compound & theory & remark & ΔG$_{ads}$ (harmonic approximation, 200 °C, 10 Pa) [eV] & ΔG$_{ads}$ (harmonic approximation, 300 °C, 10 Pa) [eV] & ΔG$_{ads}$ (harmonic approximation, 400 °C, 10 Pa) [eV] \\
\hline
Al(CH$_3$)I$_2$/Al$_3$Ta(110) (Al-terminated) & rev-vdW-DF2 & this method missed its lab check on binding energies & -0.80 & -0.52 & -0.25 \\